Calculated properties

## AgCd₂AlTe₄ in I4̄2m, No. 121, antisite Ag on the Cd sublattice (Ag_Cd)
r²SCAN+rVV10 with HSE06 band edges results
(0/1-) CTL above the VBM: 0.15 eV
(0/1-) CTL below the CBM: 1.68 eV

## KErO2 in R-3m, interstitial O
r²SCAN with HSE06 band edges results
remark: 4f levels left out
(2+/1+) CTL above the VBM: 0.33 eV
(2+/1+) CTL below the CBM: 5.31 eV
(1+/0) CTL above the VBM: 0.99 eV
(1+/0) CTL below the CBM: 4.65 eV
(0/1-) CTL above the VBM: 3.23 eV
(0/1-) CTL below the CBM: 2.41 eV

## half-Heusler MgNiSb, neutral Mg monovacancy (V_Mg), Mg-rich limit
DFT-r2SCAN results
E_f: 2.04 eV

## CaMnBi₂ in P4/nmm, No. 129, isolated Al solute atom
r²SCAN+rVV10 results
remark: it replaces Mn; with a chemical potential of -0.15 eV for the replaced atom
heat of solution with respect to the pure elemental solute: 0.46 eV